C-site B complexed with H in the vicinity of the interface between SiO2 and basal-plane 4H-SiC (3.8 Å deep in 4H-SiC, interface 1, Si-face (0001) 4H-SiC/SiO2) was studied in r2SCAN meta-GGA (remark: one site in one model; one charge is only metastable; the same calculation in HSE06 missed its lab check), where its E(0/-1) − E_V in terms of the 4H-SiC valence band edge equals 2.98 eV.

Within PBEsol on r²SCAN+rVV10 geometries, ferroelectric orthorhombic (Pca2_1) Hf0.5Zr0.5O2(001) sandwiched between short-circuited Si-terminated CoSi2(001) electrodes (8 cation planes thick, ordered alloy, fluorite-type CoSi2 strained to fit the film, abrupt single-domain model, polarization counted from cubic fluorite, with 1/2 O removed and 1/2 F added for each outermost cation at its top interface, polarized away from the top interface) (remark: not checked against measurements; the electrode is strained by up to 5.1%) is found to have an E_z in the film (+z along the out-of-plane polarization) of 1.8 MV/cm.

An In atom (bonded to 6 O at 2.08 to 2.32 Å) (the highest in coupling of 3 such) in amorphous 3:1:1 indium-gallium-zinc oxide (defect-free, melt-quenched sample 5) was studied in r2SCAN meta-GGA (remark: such values missed their lab check, which had only other elements; a learned potential made the glass), where its quadrupole coupling constant C_Q of ¹¹⁵In equals 152 MHz and its asymmetry parameter of the nuclear quadrupole interaction equals 0.68.

A free-standing 0.97 nm diameter [0001] nanowire of Pd2Al3 [P-3m1] (24 atoms per repeat, as Al14Pd10) was studied in PBEsol on rescaled r²SCAN geometries (remark: this method missed its lab check on elements' work functions), where its WF equals 4.52 eV.

An O atom (bonded to 2 Ga and 1 Zn; 2.45 Å from the defect) at an O vacancy holding one H (charge -1; as H on metal; the missing O was bonded to 1 In, 2 Ga and 1 Zn; nearest metals In at 1.6 Å, Ga at 2.0 Å, Ga at 2.1 Å, Zn at 2.7 Å and Ga at 3.5 Å) in amorphous 2:3:1 indium-gallium-zinc oxide was studied in r2SCAN meta-GGA (remark: such values missed their lab check; a learned potential made the glass; it may ionize in a larger cell; metals trap two of the electrons, and in HSE06 such forms are almost never as stable as charge +1), where its ¹⁷O QCC (C_Q) equals 4.75 MHz and its asymmetry parameter of the nuclear quadrupole interaction equals 0.31.

Within HISS, oxygen vacancy in 4:1:1 amorphous In-Ga-Sn oxide (In:Ga:Sn cation ratio) (avg. over sites) (remark: a learned potential made the glass; not checked against measurements) is found to have a lowest single-hop vacancy migration barrier, charge +2 of 0.82 eV.

perovskite SrZrO3 with 1 Sc for Zr and 1 F for O in 8 formula units (lowest arrangement found, stress-free, space group P1, pseudocubic axes a ≤ b ≤ c, single domain at 0 K and fixed strain) was studied in r²SCAN+rVV10 with PBEsol's Born charges and ε∞ (remark: this method missed its lab check; the cell is polar, so this may be a frozen ferroelectric's response), where its lowest eigenvalue of ε(0) equals 27.9, its middle principal value of the diagonalised static permittivity tensor equals 30.8 and its static dielectric constant ε_s (largest principal component) equals 33.1.

Within r²SCAN ΔSCF, an O atom (neighbours Zn at 1.88 Å (which has 3 O), In at 2.01 Å (4 O), In at 2.08 Å (6 O); 2.96 Å from the defect) at an O vacancy holding one H (charge +1; as H on metal; the missing O was bonded to 1 In, 1 Ga and 1 Zn; nearest metals Ga at 1.9 Å, Zn at 2.2 Å, Zn at 2.7 Å, In at 3.0 Å and Ga at 3.7 Å) in amorphous 2:1:2 indium-gallium-zinc oxide (remark: not checked against measurements; a learned potential made the glass; without the cell's charged background, about 0.2 eV higher per unit of positive charge) is found to have an O 1s core-level binding energy shift relative to the O average in the defect-free film of -0.06 eV.

Within RPBE on r²SCAN geometries, vacancy-assisted Os migration in tetragonal tungsten disilicide [I4/mmm, no. 139] (W-site substitutional–vacancy pair, vacancy also on the W site) (remark: the same calculation in r2SCAN missed its lab check; may not be converged with the cell's size; an upper bound) is found to have an activation energy for diffusion with a frozen-in vacancy concentration of 6.18 eV.

Within HSE06 on r²SCAN geometries, an O atom (bonded to 1 Ga and 2 Zn at 1.81 to 1.93 Å) (the lower in coupling of 2 such) in amorphous Ga-Zn-O with Ga:Zn = 1:2 (defect-free, melt-quenched sample 7) (remark: such values missed their lab check; a learned potential made the glass) is found to have a ¹⁷O QCC (C_Q) of 3.82 MHz.

the polar Pca2₁ phase of ZrO2 with 6.25 cat.% Ca and 6.25 cat.% W (relaxed lattice parameters and positions (zero stress), one Zr28Ca2W2O64 SQS, no configurational averaging) was studied in HSE06 on r²SCAN+rVV10 geometries (remark: not checked against measurements), where its computed band gap (counting any defect levels) equals 4.03 eV.

Within PBEsol on r²SCAN+rVV10 geometries, an MFM capacitor at 0 V (ferroelectric: tetragonal P4mm PbZr0.5Ti0.5O3 (001), both electrodes: Cu (001)) (16 cation planes thick, ending in (Zr,Ti)O2 below and PbO above, ordered alloy, fcc Cu strained to fit the film, single domain) (remark: not checked against measurements; an interface reacted; a band edge may be pinned at the Fermi level) is found to have a Δ[(φ_n,top + φ_n,bottom)/2] between polarization states (up − down) of 0.47 eV.

Within PBEsol ΔSCF on r²SCAN+rVV10 geometries, an F atom (bonded to Si of the surface; one of 2 alike) of reacted XeF2 (split into Xe (with no bond to the surface) and 2 × F (on Si)) on Si(100)-(2×1) with one NH2 and one H coadsorbed on each dimer in a non-alternating arrangement along the row (areal coverage of 0.85 per square nanometer) (remark: not checked against measurements; other products may be lower) is found to have a chemical shift ΔE_b of the fluorine 1s binding energy relative to fluorine bonded to xenon in XeF2 vapour of -1.65 eV.

An O–vacancy defect pair (O_As–V_As) in zincblende gallium arsenide [F-43m, no. 216] (spin state with total moment 1 μB for defect charge +1 and 0 μB for defect charge 0, metastable form of the defect at charge +1) was studied in HSE06 hybrid DFT (remark: one charge is never the lowest (negative U)), where its configuration-coordinate difference ΔQ between the q = +1 and q = 0 equilibrium geometries equals 11.09 amu^½ Å and its largest atom displacement on changing charge state, +1/0 equals 0.87 angstrom.

Within r²SCAN+rVV10//rev-vdW-DF2, SiH3Cl* → SiH3* + Cl* on F-precovered, Si-terminated NbSi2(10-12) (16.3 F/nm²) (A = 1.53 nm²) (remark: the same calculation in rev-vdW-DF2 missed its lab check on clean surfaces' barriers; the layer has a lower arrangement that the search missed; the barrier may be too high, as the path starts above the reactants' lowest state; the saddle has no imaginary mode on a rigid slab; the surface itself rearranges; the layer rearranges into a higher form than its reference, and a lower one may exist; may include a further rebuilding of the surface) is found to have a transition-state energy referenced to the vapour-phase reactant of 3.15 eV.

One H2 molecule in non-crystalline In2O3 (most stable site in a single supercell, center 2.08 Å from the nearest unperturbed host atom, shortest guest–host distance d(H–O) = 1.89 Å) was studied in r²SCAN on r²SCAN+rVV10 geometries (remark: not checked against measurements; a learned potential made the glass; for the intact gas, which may also react with the glass), where its gas insertion energy E_ins (w.r.t. the free gas, negative for binding) equals 0.48 eV.

Within HSE06 on r²SCAN geometries, an O atom (bonded to 1 Ga and 2 Zn; 2.82 Å from the defect) at an O vacancy (charge +2; the missing O was bonded to 2 Ga and 1 Zn; nearest metals Ga at 2.0 Å, Zn at 2.5 Å, Zn at 3.1 Å, Ga at 3.2 Å and Zn at 3.4 Å) in amorphous 1:3:6 indium-gallium-zinc oxide (remark: such values missed their lab check; a learned potential made the glass; includes a lasting rearrangement of the glass) is found to have a ¹⁷O QCC (C_Q) of 5.49 MHz.

Within r²SCAN+rVV10 on rescaled rev-vdW-DF2 geometries, substitutional Sc at a site 4.4 Å below the W(110) surface (remark: the same calculation in rev-vdW-DF2 missed its lab check on pure metals) is found to have a ΔE_sub (Sc from Sc(s), W to W(s)) of 0.19 eV.

Within G0W0@ωB97X-D3(BJ)//ωB97X-D3(BJ), gaseous BF3(PMe3) (name: trifluoro(trimethylphosphine)boron) is found to have a binding energy of the occupied level numbered 1 from the HOMO, degenerate sets counted once of 10.6 eV, a binding energy of the occupied level numbered 2 from the HOMO, degenerate sets counted once of 13.2 eV, a binding energy of the occupied level numbered 3 from the HOMO, degenerate sets counted once of 13.3 eV, a binding energy of the occupied level numbered 4 from the HOMO, degenerate sets counted once of 13.7 eV, a binding energy of the occupied level numbered 5 from the HOMO, degenerate sets counted once of 14.4 eV and a binding energy of the occupied level numbered 6 from the HOMO, degenerate sets counted once of 14.8 eV.

Within DFT (PBEsol), the band of the antisymmetric C-H stretch of CH3 bonded to Si (2 modes per cell) at the reacting site after the step SiHMe3 → SiMe3* + H* on adsorbate-free Mo(110) (simulation cell of 1.1 nm²) (remark: not checked against measurements; the product may have lower forms) is found to have an out-of-plane IR intensity per cell of 1.7 km/mol.

Within HSE06 on r²SCAN geometries, an ordered alloy with Be substituting for 1 of 16 Ge atoms in germanium [Fd-3m, no. 227] (neutral Ge15Be supercell, space group F-43m, (111)[11-2] shear, all other stress components relaxed) (remark: on a coarse k-mesh that may miss the band edges) is found to have a band gap at the r2SCAN peak stress (highest occupied to lowest unoccupied level, zero if the solute adds carriers) of 0.00 eV.

Reacted WCl6 (split into Cl5W (on Hf and O) and Cl (on Hf)) on hydroxylated monoclinic HfO2(-111), with 2.3 terminal OH and 2.3 bridging OH per nm² (coverage 0.76 per nm²) was studied in r²SCAN on r²SCAN+rVV10 geometries (remark: other products may be lower), where its ΔE_vac (adsorbate-covered minus adsorbate-free surface) equals 0.62 eV.

Pd migration by the vacancy mechanism in rock-salt ZrN [Fm-3m] (path: the lowest for long-range travel, on Zr's site, paired with a vacancy of Zr) was studied in r2SCAN meta-GGA (remark: a rival form or path lies close; not checked against measurements), where its ΔV_m (> 0 if the migration barrier rises under compression) equals 3.9 Å3, its minimum ∂E_m/∂ε_biax over orientations, (001) plane, tensile strain positive equals -140 meV/%, its rate of change of the diffusion barrier with equibiaxial tensile strain in the (001) plane, highest value over orientations equals -79 meV/%, its lowest (signed) strain coefficient of the migration energy among orientations, under uniaxial tension along [100] equals -58 meV/% and its maximum strain derivative of the migration barrier over orientations, uniaxial stress along [100] (tensile strain positive) equals -10 meV/%.

A Mg–N defect pair (Mg_Zn–N_O) in monoclinic IGZO [P2/m, no. 10] (cation-ordered structure, O site coordinated by 2 Ga + 2 Zn, average distance 2.03 Å, total magnetic moment 1 μB for q = +2 and 0 μB for q = +1, metastable configuration for q = +2) was studied in DD-r²SCAN + one-dimensional multiphonon theory with HSE06 coupling (remark: one charge is never the lowest (negative U); the pair isn't bound at some charges; other routes probably dominate; depends on where the coupling is taken; such values missed their lab check badly, and real capture can be far faster), where its direct MPE electron capture cross section at 300 K (initial charge +2) equals 2.3e-16 cm².